First-principles data

tetragonal AlN (aluminum nitride) (P42/mnm), (110) facet, 16.8 Å film by HSE -> avg. NN distance rNN 1.833 Å, slab thickness between the outermost nuclei 14.65 Å, minimum distance between any two atoms 1.727 Å
TiAlN2 (R-3m), (11-20) surface, 7.2 Å film by r²SCAN -> avg. NN distance rNN 1.985 Å, slab thickness between the outermost nuclei 5.678 Å, minimum distance between any two atoms 1.943 Å
tetragonal Zn4O3S(100) slab (I-42m), 11.9 Å film by r²SCAN -> avg. NN distance rNN 1.949 Å, slab thickness between the outermost nuclei 10.43 Å, minimum distance between any two atoms 1.768 Å
tetragonal intermetallic LaAg2Zn2(100) slab (I4/mmm), 8.5 Å film by r²SCAN -> avg. NN distance rNN 2.683 Å, slab thickness between the outermost nuclei 6.550 Å, minimum distance between any two atoms 2.421 Å
IrPdSi2 (P21/m), (010) surface, 5.3 Å film by GGA-PBEsol -> avg. NN distance rNN 2.346 Å, slab thickness between the outermost nuclei 3.311 Å, minimum distance between any two atoms 2.302 Å
tetragonal ScFeSi (scandium iron silicide) (P4/nmm), (100) facet, 5.8 Å film by GGA-PBEsol -> avg. NN distance rNN 2.366 Å, slab thickness between the outermost nuclei 4.003 Å, minimum distance between any two atoms 2.250 Å
Sc4PdZnGa2 (R-3m), (11-20) surface, 4.7 Å film by r²SCAN -> avg. NN distance rNN 2.760 Å, slab thickness between the outermost nuclei 2.740 Å, minimum distance between any two atoms 2.608 Å
orthorhombic WMo2Ge6 (tungsten molybdenum germanide) (Fmmm), (100) facet, 7.0 Å film by r²SCAN -> avg. NN distance rNN 2.569 Å, slab thickness between the outermost nuclei 4.886 Å, minimum distance between any two atoms 2.544 Å
monoclinic Al6AsSb5(100) slab (C2), 12.9 Å film by HSE -> avg. NN distance rNN 2.579 Å, slab thickness between the outermost nuclei 11.27 Å, minimum distance between any two atoms 2.450 Å
tetragonal Cs2HgF4 (cesium mercury fluoride) (I4/mmm), (001) facet, 21.4 Å film by HSE -> avg. NN distance rNN 2.490 Å, slab thickness between the outermost nuclei 19.05 Å, minimum distance between any two atoms 2.221 Å
tetragonal intermetallic Hf2FeIn(110) slab (P4/mmm), 4.3 Å film by r²SCAN -> avg. NN distance rNN 2.623 Å, slab thickness between the outermost nuclei 2.218 Å, minimum distance between any two atoms 2.471 Å
tetragonal intermetallic AgCu(100) slab (P4/nmm), 4.3 Å film by r²SCAN -> avg. NN distance rNN 2.569 Å, slab thickness between the outermost nuclei 2.942 Å, minimum distance between any two atoms 2.410 Å